LAK ΔSCF on r²SCAN geometries predicts that an In atom (with a share of the trapped electrons; neighbours O at 2.14, 2.22 and 2.39 Å; nearest metal Ga at 3.22 Å; 4.11 Å from the defect) at interstitial H (charge -1; as a hydroxyl; nearest metals Ga at 2.3 Å, Ga at 2.5 Å, In at 2.7 Å, In at 2.9 Å and Ga at 2.9 Å) in non-crystalline InGaZnO4 formed by cooling at 3 kelvin per picosecond (remark: not checked against measurements; a learned potential made the glass; it may ionize in a larger cell; metals trap two of the electrons, and in HSE06 such forms are almost never as stable as charge +1; includes a lasting rearrangement of the glass; without the cell's charged background, about 0.2 eV higher per unit of positive charge) has an indium 3d core-level binding energy minus its mean value in the film without defects of -0.95 eV.
r²SCAN+rVV10 gives polar orthorhombic (Pca21) ZrO2 with Zn on 3.12% of the cation sites and compensating vacancies on 1.56% of the O sites ((001) film, equibiaxial strain 0%, one SQS realization, cell contents Zr31ZnO63) an average QTAIM atomic charge of Zn of 1.36 e, an average QTAIM atomic charge of Zr of 2.69 e and an average QTAIM atomic charge of O of -1.34 e.
GGA-PBEsol gives a Mo_Ru-V_Ru pair in hcp ruthenium (in the lowest-energy configuration along its migration path) (remark: a rival form or path lies close; this method missed its lab check) a minimum principal component of the elastic dipole tensor (positive = expansive) of -6.7 eV, a P_2, elastic dipole tensor eigenvalue with P_1 ≤ P_2 ≤ P_3 (positive for expansion) of -5.1 eV and a maximum eigenvalue of the elastic dipole tensor P_ij (positive = expansive) of -3.6 eV.
transition-state theory on r²SCAN+rVV10 predicts that the reaction [C2H3O2]* + Ru(EtCp)2 → EtCp* + [C2H3O2]Ru(EtCp) (Ru(EtCp)2 = bis(ethylcyclopentadienyl)ruthenium) at a full inhibitor layer of acetic acid (bound by AcOH + OH* → C2H3O2* + H2O; 0.7 per nm²) on methyl-terminated amorphous SiO2 with residual OH (2.8 Si-CH3 and 1.4 OH per nm²), a model of SiOCH (at a gas pressure of 10 Pa, in a 1.45 nm² simulation cell) (remark: not checked against measurements; a higher saddle may lie on the way; from a constrained structure, not a true saddle; one patch of a glass that a learned potential made; the slab may have a lower form; with estimated vibrations) has a log10 of the forward prefactor in s⁻¹ at 250 °C, with the adsorbed state as the initial state of 13.2 and a decadic logarithm of the rate coefficient in s⁻¹ for reaction out of the adsorbed state at 250 °C of -15.7.
RPBE on rescaled rev-vdW-DF2 geometries predicts that one I-for-Si substitution 4.4 Å deep in tetragonal WSi2(112) with Si termination (remark: the same calculation in rev-vdW-DF2 missed its lab check on pure metals) has a substitution energy of I for Si (I referenced to gas-phase HI minus ½ H2, Si to solid Si) of 4.83 eV.
optB88-vdW//rev-vdW-DF2 predicts that cyclo[C(CH3)CH2CH2CH2CH] adsorbed on Si-terminated ZrSi2(021) (axes c < a < b) (remark: the same calculation in rev-vdW-DF2 missed its lab check) has an adsorption energy, with more negative values meaning stronger binding of -1.07 eV and a formation energy referenced to gas-phase CH4 and H2 of 4.18 eV.
r²SCAN + T-matrix and Boltzmann transport predicts that Zn_Cd in zinc-blende cadmium telluride (neutral defects at 1e20 cm⁻³) (remark: this method missed its lab check; a lower structure may have been missed; this charge state may not be the stable one) has a LTC at room temperature with a 20 nm boundary MFP of 1.30 W/(m K), a LTC at room temperature with a 100 nm boundary MFP of 2.42 W/(m K) and a LTC at room temperature with a 1000 nm boundary MFP of 4.20 W/(m K).
r²SCAN+rVV10 gives a free-standing (01-11) film of 6 cation layers cut from hexagonal (P-3m1) La2O3 (clean surfaces, biaxial strain ε = -2%, indices of the 3.9 × 3.9 × 6.1 Å bulk cell) (remark: this method missed its lab check) a bulk-referenced out-of-plane strain between cation planes 1 and 2 (labeled from the surface, two-face average) of -1.8 %, a bulk-referenced out-of-plane strain between cation planes 2 and 3 (labeled from the surface, two-face average) of 1.4 % and a bulk-referenced out-of-plane strain between cation planes 3 and 4 (labeled from the surface, two-face average) of -0.7 %.
one-shot HSE06 on r²SCAN+rVV10 orbitals and geometries gives a free-standing wurtzite (P6_3mc) AlN(0001) slab with 4 cation layers (2×2 slab, F⁻ on the positive side and H⁺ on the negative side, each at a coverage of 3 per 33 Å²) (remark: not checked against measurements; sensitive to the arrangement of H; the k-mesh can miss a band edge) an electron affinity from the bulk CBM at the positive polar surface of 4.34 eV and a χ (bulk CBM, P⁻ surface) of -0.53 eV.
r²SCAN gives the 96 O atoms in amorphous mixed oxide of indium, gallium and zinc in the atomic proportions 4:2:3 (defect-free quenched configuration #1) (remark: not checked against measurements; a learned potential made the glass) a mean initial-state ΔE_B(O 1s) of the 6 atoms bonded to 1 In, 1 Ga and 2 Zn (vs. mean of all O) of 0.09 eV and a mean initial-state ΔE_B(O 1s) for the 4 sites with 1 In + 3 Zn coordination (zero at the mean of all O sites) of 0.21 eV.
r²SCAN+rVV10 predicts that the Ru monomer on a monolayer of Pd strained pseudomorphically to Cu(100) (remark: this method missed its lab check on metal adatoms; the adatom is metastable, as it's lower once it enters or rearranges the surface; the adatom is partly embedded, or the surface buckles under it; the added element's arrangement is assumed) has an adatom adsorption energy E_ads (gas-phase atom as zero, negative if bound) of -4.191 eV.
CCSD(T)//ωB97X-D3(BJ) gives the gas-phase dissociative ionization e⁻ + Ru(C2H4)(CO)2 → Ru(C2H4)(CO) + CO⁺ + 2 e⁻ (remark: not checked against measurements; a ground state's spin is unsure) a 0 K thermochemical threshold energy of 15.79 eV.
rev-vdW-DF2//r²SCAN+rVV10 predicts that Hf(OEt)4 adsorbed on Si(100)-(2×1), with one Cl on each dimer atom (molecular adsorbate, areal density 0.42 nm⁻²) (remark: not checked against measurements; counts from the monomer, though the vapour can be largely dimers; at best metastable, as a reacted form is lower in r2SCAN+rVV10) has an E_ad (negative values indicate attraction to the surface) of -0.57 eV.
HSE06 ΔSCF predicts that a Hf atom (bonded to 7 O at 2.03 to 2.40 Å; 0.6 Å into the amorphous HfO2 from the interface) in a stack of bilayer of a-HfO2 on top of a-Al2O3 (remark: atoms' shifts narrowly missed their lab check; one small model of the interface; the frozen core made Hf's shifts 21% too large in test molecules) has a ΔE_B(Hf 4f) referenced to the average line position inside the a-HfO2 layer of 0.16 eV.
PBEsol on HSE06 geometries gives C_O in baddeleyite (zirconia) (charge +1, spin 1/2, on the O site with 3 Zr at a mean 2.09 Å, about C1 symmetry, nucleus: O with 4 Zr at 2.12 to 2.30 Å, 2.6 Å from the atom with the most spin) (remark: this charge is never the stable one; the sign means little, as η is near 1) an eQV_zz/h at the ¹⁷O nucleus of 0.90 MHz.
scalar-relativistic MP2 predicts that a two-atom system of uncharged Co and Cu in free space (spin treatment: unrestricted, state: lowest found) (remark: unlike r2SCAN's) has a N↑ − N↓ at 0.5 Å separation of 0.00, a N↑ − N↓ at 1.1 Å separation of 2 and a N↑ − N↓ at 1.3 Å separation of 0.00.
BEEF-vdW on rescaled rev-vdW-DF2 geometries predicts that subsurface interstitial H under the Al/Rh-terminated RhAl(110) surface (1.3 H atoms/nm², most stable site up to 2.15 Å deep) (remark: the same calculation in rev-vdW-DF2 missed its lab check on pure metals) has a ΔE_abs for ½ H2(g) → H(abs) (exothermic negative) of 0.95 eV and an energy relative to adsorbed H of 1.20 eV.
HSE06 on r²SCAN geometries gives an O atom (bonded to 3 In and 1 Zn; 3.65 Å from the defect) at an O vacancy holding one H (charge +1; as H on metal; the missing O was bonded to 1 In, 1 Ga and 1 Zn; nearest metals Ga at 1.7 Å, Zn at 1.9 Å, In at 2.9 Å, Zn at 3.5 Å and Ga at 3.5 Å) in amorphous mixed oxide of indium, gallium and zinc in the atomic proportions 1:2:1 (remark: such values missed their lab check; a learned potential made the glass; includes a lasting rearrangement of the glass) a NQCC C_Q for ¹⁷O of -2.93 MHz.
LAK on r²SCAN geometries gives a Zn atom (bonded to 4 O; 2.86 Å from the defect) at interstitial H (charge +1; as a hydroxyl; nearest metals Ga at 2.7 Å, In at 2.8 Å, In at 2.8 Å, In at 2.8 Å and Zn at 2.9 Å) in amorphous In-Ga-Zn oxide (In:Ga:Zn = 3:1:2) (remark: such values missed their lab check; a learned potential made the glass; includes a lasting rearrangement of the glass) a C_Q (e²qQ/h) of ⁶⁷Zn of 42.0 MHz.
ωB97M-V//ωB97X-D3(BJ) predicts that gas-phase Br⁺ formation via e⁻ + RuBr → Ru + Br⁺ + 2e⁻ (remark: not checked against measurements; an atom's spin-orbit lowering may be too small) has a 0 K thermochemical threshold energy of 15.10 eV.
r²SCAN+rVV10 predicts that an initially adsorbate-free β-Ga2O3(010) surface in a rearranged configuration, at an adsorbed HCl loading of 10.2/nm² (cell area 1.37 nm²) (remark: a rebuilt layer, which a real surface needn't reach) has a mean QTAIM (Bader) atomic charge of added H bonded to 1 O of 0.63 e and a mean H-O bond length for added hydrogen bonded to 1 O of 0.978 Å.
rev-vdW-DF2 gives the splitting of adsorbed CH3CH2CH2C into adsorbed CH3CH2CHC and one hydrogen adatom on the silicon-terminated (210) face of TiSi (axis lengths b < c < a) a transition-state C–H bond length for the bond being broken of 1.69 Å, a rigid-slab imaginary frequency at the first-order saddle point, given as a positive number of 920 cm-1, a Bader charge on the adsorbate in the transition state (net) of -1.56 e and a change in forward activation energy on including zero-point energy of -0.16 eV.
r²SCAN+rVV10 predicts that the reaction Hf(NMe2)4 → HfC8H24N4(H)* (in which the surface's O-H bond parts, with what it took from the surface in brackets; Hf(NMe2)4 = tetrakis(dimethylamido)hafnium) at a full inhibitor layer of (diethylamino)trimethylsilane (bound by SiMe3(NEt2) + H* → SiC3H9* + C4H11N; 2.5 per nm²), less one molecule per cell, on a-HfO2 with a surface OH coverage of 6.7 per nm² (supercell area of 1.19 nm²) (remark: not checked against measurements; one patch of a glass that a learned potential made) has a transition-state energy referenced to the reactants at infinite separation of -0.73 eV, an activation energy from the adsorbed state of 0.31 eV and an increase in TS energy caused by the inhibitor, relative to the uninhibited surface, each at its best site of 1.72 eV.
GGA-PBEsol gives an Au_Mo-V_Mo pair in bcc molybdenum (in the lowest-energy configuration along its migration path) (remark: this method missed its lab check) a relaxation volume of -5.2 Å3.